Calculations on interstitial O in a-InGaZnO$_4$ cooled at a rate of 270 K ps⁻¹ (at a site where it rests at charge 0 as a peroxide ion, with O bonded to Ga at 2.10 Å, In at 2.19 Å, Ga at 2.28 Å, and O bonded to In at 2.22 Å, In at 2.24 Å) with r2SCAN (remark: a learned potential made the glass; not checked against measurements, and a related check on crystals missed; a single hole may be bound too weakly; one site in one model; includes a lasting rearrangement of the glass) yield an acceptor level (−/0) below E$_c$ of 1.11 eV, a double acceptor level (2−/−) below E$_c$ of 0.96 eV, an acceptor level (−/0) above E$_v$ of 0.37 eV and a double acceptor level (2−/−) above E$_v$ of 0.52 eV.